- InBaHO2 in P4/mmm: r²SCAN volume per atom 14.5 Å³/atom
- AgMnO2 in C2/m: PBE volume per atom 12.9 Å³/atom